{"compound": "interstitial H near the interface of SiO2 on Si(001) under 1.5% biaxial tension", "system": "site in a-SiO₂ at 5.5 Å from interface no. 1, bound to 1 O in the +1 state and to 1 Si in the -1 state", "method": "DFT-HSE06", "remark": "one site in one model; this method missed its lab check", "A_iso(1H) of the atom with the highest spin population, q = 0 [MHz]": 1465.5}
{"compound": "interstitial H near the interface of amorphous HfO2 on amorphous In3GaZn2O8", "system": "6.3 Å into the amorphous In3GaZn2O8 from interface 1, bonded to 1 O at charge +1, bonded to 2 In at charge -1", "method": "DFT-HSE06", "remark": "one site in one model; this method missed its lab check", "A_iso(1H) of the atom with the highest spin population, q = 0 [MHz]": 1152.2}
{"compound": "hydrogen interstitial (H_i) in the vicinity of the bixbyite In₂O₃(001)–amorphous Al₂O₃ interface", "system": "7.3 Å into the bixbyite In2O3 from interface 1, bonded to 1 O at charge +1, bonded to 2 In at charge -1", "method": "DFT-HSE06", "remark": "one site in one model; this method missed its lab check", "A_iso(1H) of the atom with the highest spin population, q = 0 [MHz]": 1227.9}